First-principles data

When a (0001)-oriented surface of Hf$_2$AcN$_3$ in P$\bar{3}$m1, trigonal is calculated with r2SCAN, the surface energy γ is 1.26 J/m^2.
We ran r2SCAN+rVV10 on a (112)-oriented surface of GaGe$_2$Sb in I$\bar{4}$2d, tetragonal and found that its surface energy γ is 0.79 J/m^2.